First-principles data

crystal & space group & case & theory & result \\
\hline
tetragonal Ti2VAu intermetallic & P42/mmc & - & optPBE-vdW & electronic DOS in a window of about ±0.4 eV centered on the Fermi energy 1.075 states/eV per atom \\
hexagonal Rh2Al5 intermetallic & P63/mmc & - & rev-vdW-DF2 & electronic DOS in a window of about ±0.4 eV centered on the Fermi energy 0.171 states/eV per atom \\
orthorhombic Hf6VZn5 intermetallic & Cmmm & - & r²SCAN & electronic DOS in a window of about ±0.4 eV centered on the Fermi energy 0.607 states/eV per atom; spin polarisation of the electronic states near the Fermi level -22.55 %; largest on-site spin moment 2.078 Bohr magnetons \\
tetragonal Nb4N5 (niobium nitride) & I4/m & - & GGA-PBEsol & electronic DOS in a window of about ±0.4 eV centered on the Fermi energy 0.236 states/eV per atom \\
CaMg11Pd & C2/m & Cd substituting for Mg (next to 10 Mg), 4.55% Cd & GGA-PBEsol & electronic DOS in a window of about ±0.4 eV centered on the Fermi energy 0.477 states/eV per atom \\
monoclinic NbCo2Te3 (niobium cobalt telluride) & P21/m & neutral Co interstitial, supercell size: 24 atoms & HSE & electronic DOS in a window of about ±0.4 eV centered on the Fermi energy 0.164 states/eV per atom; spin polarisation of the electronic states near the Fermi level -22.38 %; total spin magnetic moment of the cell 12.64 Bohr magnetons; largest on-site spin moment 1.992 Bohr magnetons \\
rhombohedral CaSn2 intermetallic & R-3m & In substituting for Sn (6-fold site), doped with 25% indium & rMS-RPBEl & electronic DOS in a window of about ±0.4 eV centered on the Fermi energy 0.364 states/eV per atom \\
tetragonal TaNi2Al2Ge (tantalum nickel aluminum germanide) & I4/mmm & - & GGA-PBEsol & electronic DOS in a window of about ±0.4 eV centered on the Fermi energy 0.333 states/eV per atom; VRH shear modulus G 67.15 GPa; modulus of elasticity (Hill average) 178.4 GPa; frequency of the highest optical mode at Γ in the computed cell 357.3 1/cm; Poisson's ratio from the Hill-averaged bulk and shear moduli 0.329; polycrystalline longitudinal sound velocity 5.440 km s⁻¹ \\